Simulation summary

Q: What does r2SCAN+rVV10 give for MnS6F2 [C2/m]?
A: The maximum spin magnetic moment on a single atom is 4.555 Bohr magnetons.